Calculated properties

Crystal	Theory	ε_∞ (HSE06-IPA)	Absorption coefficient α at λ = 248 nm from the HSE06 band structure [per μm]
kesterite Cu₂MgSnSe₄	HSE06 with independent particles	7.00	58.10